Simulation summary

We ran r2SCAN on hexagonal SrPdP [P-6m2] and found that its intermediate-to-maximum principal plasma frequency ratio is 1. We ran r2SCAN on orthorhombic Li3Au3GeBi2 [Imm2] and found that its intermediate-to-maximum principal plasma frequency ratio is 0.87. When ZrPt [Pm-3m] is calculated with r2SCAN, the intermediate-to-maximum principal plasma frequency ratio is 1. When hexagonal SrAuAs [P63/mmc] is calculated with r2SCAN (remark: only rough, in a semimetal), the intermediate-to-maximum principal plasma frequency ratio is 1.